{"compound": "CaAcRhZn", "space_group": "Amm2", "method": "r²SCAN", "mean Ca Bader volume [Å3]": 15.8, "mean Ac Bader volume [Å3]": 29.3, "mean Rh Bader volume [Å3]": 31.2, "mean Zn Bader volume [Å3]": 28.0}